DFT results

formula	symmetry	system	functional	remark	result
reaction Ni(CH2CHCH2)(Cp)* → Ni(cyclo[CCHCHCHCH])(CH2CHCH2)* + H* on Ni-terminated δ-Ni2Si(100) (axes b < a < c) precovered with 7.6 H per nm²	-	1.05 nm² surface supercell	harmonic transition-state theory on r2SCAN+rVV10//rev-vdW-DF2	the same calculation in rev-vdW-DF2 missed its lab check on clean surfaces' barriers; the layer rearranges into a higher form than its reference, and a lower one may exist; DFT didn't follow the whole path; may be too fast, as any rise to the separated fragments isn't counted	log10 of the reactive sticking probability at 300 °C, assuming no blocking by the layer 0.0
monoclinic zirconium dioxide	P21/c	Si-N pair (Si_Zr–N_O), lowest-energy configuration for each charge state	r²SCAN	not checked against measurements	relaxation volume at charge -1, Fermi level at the top of the valence band 5.5 Å3; relaxation volume for q = -1, E_F at the CBM 5.4 Å3; gradient of formation energy against tensile biaxial strain, (001) plane, charge -1, p-type limit (E_F at VBM) 88 meV/%; strain derivative of the defect formation energy under uniaxial tension along [100], charge state -1, Fermi level at the VBM -36 meV/%
non-crystalline In-Ga oxide of metal composition In:Ga = 1:2	-	O atom (bonded to 1 In and 2 Ga; 2.85 Å from the defect) at an O vacancy (charge 0; the missing O was bonded to 2 In and 1 Ga; nearest metals In at 1.6 Å, Ga at 1.8 Å, In at 2.7 Å, Ga at 3.0 Å and Ga at 3.3 Å)	r²SCAN	not checked against measurements; a learned potential made the glass; with the core hole its sign may differ	O 1s BE shift (initial state only) vs. mean O BE of the defect-free film 0.03 eV; O 1s binding energy shift in the initial-state approximation, relative to the same atom without the defect -0.30 eV
the reaction SiF3N(CH3)2* → N(CH3)2* + SiF3* on Si/Ti-terminated Ti5Si3(0001)	-	-	harmonic transition-state theory on RPBE//rev-vdW-DF2	the program warned about an electronic state	log10(k_f/s⁻¹) at 200 °C 8.1; log10(k_f/s⁻¹) at 300 °C 9.0; log10(k_f/s⁻¹) at 400 °C 9.7; log10 of the backward rate constant in site⁻¹ s⁻¹ at 300 °C and unit coverages 3.9; log10 of the fraction of gas-phase collisions with the surface that lead to reaction at 300 °C -4.3